Computed values

VTi2Te6 in #12 by r²SCAN+rVV10 → mean Bader charge on titanium atoms 1.47 e, mean Bader charge on vanadium atoms 1.15 e, mean Bader charge on tellurium atoms -0.68 e
In3La4Ge in #25 by r²SCAN → 44 component of the elastic stiffness tensor in Voigt notation 23.2 GPa, 55 component of the elastic stiffness tensor in Voigt notation 19.7 GPa, 66 component of the elastic stiffness tensor in Voigt notation 52.8 GPa